Formula; Space group; Method; Result
Sr3CaH6F2; Pm; r2SCAN; "density 3.33 g/cm³; energy above competing phases 22 meV/atom; cohesive energy 3.47 eV/atom"
Ti6CuGa; Pmm2; r2SCAN; calculated band gap 0.00 eV
bismuth niobate; C2; SCAN; net moment 0.00 μB per atom
Cr2SnTe5; P21/m; r2SCAN+rVV10; "density 6.52 g/cm³; energy above competing phases 38 meV/atom; cohesive energy 3.26 eV/atom; states at Fermi level 0.44 per eV per atom"
manganese(III) phosphate; C2/c; a test of r2SCAN+U's magnetic order (no splitting calculated); mean altermagnetic splitting in HSE06 0.000 eV
silver orthovanadate; R3m; DD-r2SCANH with spin-orbit coupling; excess of the least direct gap over the band gap by DD-r2SCANH 0.55 eV
ScNbFe2SiP; P4/nmm; r2SCAN; net moment 0.00 μB per atom
VZn; Cmmm; r2SCAN; volume 13.6 Å³ per atom
Hf2Zr2Mn3; P6/mmm; r2SCAN; volume 18.7 Å³ per atom
La2Zn3P4; P-3m1; r2SCAN+rVV10; volume 21.9 Å³ per atom
TiTaFe6; R-3m; r2SCAN; energy of formation -0.03 eV per atom
BaLaYHfO6; P21; r2SCANh; calculated band gap 5.76 eV